According to GGA-PBE, tetragonal PtCo2Ni (P4/mmm, No. 123) has a theoretical band gap of 0.0 eV.